Calculated properties

cubic Zn4Se3S in No. 215
functional: PBE
alloy formation enthalpy from the F-43m parent compounds ZnSe and ZnS: 7.224 meV/atom

tetragonal Zn2SeS in No. 115
functional: AM05
alloy formation enthalpy from the F-43m parent compounds ZnSe and ZnS: 10.29 meV/atom